First-principles data

CdSc2PbO6 (space group P-6m2, no. 187) by LDA (remark: doubtful: it includes the strain energy of another functional's geometry) -> formation enthalpy -2.28 eV per atom
MgCdSnGeO6 (space group R3, no. 146), -1% uniaxial strain along [1-100] by HSE06@PBE -> computed lowest direct bandgap 3.252 eV
vanadium(IV) selenide (VSe2) (space group P-3m1, no. 164) by PBE+D3(BJ) (remark: not the ground state; doubtful) -> average Fermi velocity 3.325 10⁵ m/s
Si3CO8 (space group C2, no. 5) by r2SCAN -> harmonic average of the effective mass of holes over crystal directions 2.204 m0, arithmetic mean of the Voigt and Reuss shear moduli 54.73 GPa, Young's modulus E in the Hill approximation 111.4 GPa